First-principles data

Within HSE06 on r2SCAN geometries, an H that isn't a hydroxyl's at an O vacancy holding one H (charge 0; with one electron trapped on metals) in amorphous InGaZnO4 (cooled at 270 K/ps) (remark: not checked against measurements; a learned potential made the glass; such forms are almost never the stable ones; some sites may ionize in a larger cell; some sites aren't minima in HSE06) is found to have an average isotropic ¹H hyperfine coupling constant over 11 sites of 28 MHz, a minimum isotropic ¹H HFCC across 11 sites of 5 MHz, a maximum isotropic ¹H hyperfine coupling constant over 11 sites of 131 MHz and a site-to-site variation in the isotropic ¹H hyperfine coupling (1σ, 11 sites) of 38 MHz.